Computed values

Formula	System	Method	Remark	Infrared intensity I$_{⊥}$ (per cell, field perpendicular to the surface plane) [km/mol]
Q³ α-cristobalite SiO$_{2}$(101) surface (4.9 SiOH nm⁻²)	band of the Si-O stretch of O bonded to Ga and Si (mixed with the Ga-O stretch of O bonded to Ga and Si; one mode per cell) at the reacting site before the step Ga-O-H* + HfCl4 → Ga-O-HfCl3* + HCl (earlier: GaMe3 binds at O-H and loses Me as CH4, then H2O replaces the grafted group's Me with OH, releasing CH4 (twice)), cell area 1.6 nm²	PBEsol	not checked against measurements; another conformer than in r2SCAN+rVV10	160